Computed values

SCAN+rVV10 gives calcium cadmium oxide (CaCdO2) (P3_121) an average electron effective mass of 0.38 m_e.
HLE17 gives strontium calcium silver antimonide (SrCaAgSb) (F-43m) (remark: doubtful: the gap is so narrow that the bands may be inverted) an average electron effective mass of 0.21 m_e.
GGA-PBEsol gives rubidium cesium niobium oxide (Rb2CsNbO4) (I-42m) an average electron effective mass of 0.52 m_e.
GGA-PBEsol predicts that calcium aluminum selenide (Ca2Al2Se5) (Ima2) has an average electron effective mass of 0.42 m_e.